* TaNbAsP in Pc, (010) plane strained biaxially by +1%: GGA-PBEsol atomic volume 16.6 Å^3/atom
* Hf<sub>2</sub>TiN<sub>2</sub> in R-3m, +3.38% shear deformation between [0001] and [1-100]: BEEF-vdW theoretical energy band gap 0.00 eV
* MgBeZn4Te6 in P3m1: r²SCAN atomic volume 28.4 Å^3/atom
* Ir<sub>2</sub>Si in Fm-3m: LDA wavenumber of the lowest-lying optical phonon at the Brillouin zone centre (negative if imaginary) 163.5 cm⁻¹
* Cd<sub>2</sub>Si<sub>2</sub>P<sub>3</sub>Bi in C2: GGA-PBEsol (remark: without LO-TO splitting) highest-frequency Γ mode without LO–TO splitting 459 cm⁻¹
* Ta<sub>2</sub>S<sub>5</sub> in C2/c: PBE0-1/3 theoretical energy band gap 1.97 eV
* W<sub>3</sub>SiGe<sub>5</sub> in C2: GGA-PBEsol incompressibility 195 GPa
* Fe<sub>7</sub>Al<sub>2</sub> in P-3m1, under 6 GPa: GGA-PBEsol atomic volume 10.9 Å^3/atom
* Mg2NBr in R-3m: r²SCAN wavenumber of the lowest-lying optical phonon at the Brillouin zone centre (negative if imaginary) 73.40 cm⁻¹, isotropic average of the lattice thermal conductivity tensor at room temperature 6.421 W/(m·K), phonon thermal conductivity perpendicular to the c-axis at room temperature 7.726 W/(m·K), direction-averaged lattice contribution to the thermal conductivity at room temperature with every element isotopically pure 6.526 W/(m·K)
* TiIrRhIn in I-4m2, (001) plane strained biaxially by -1%: PET-OMAD-S (machine-learned potential) E<sub>strain</sub> 2.079 meV/atom, average in-plane stress (tensile positive) -2.201 GPa
* Zr2Ru3Si in R-3m: HSE theoretical energy band gap 0.00 eV
* Ti<sub>4</sub>Co<sub>7</sub>Ni in P2/m, under 20 GPa: CHGNet 0.3.0 (machine-learned potential) wavenumber of the lowest-lying optical phonon at the Brillouin zone centre (negative if imaginary) -128.6 cm⁻¹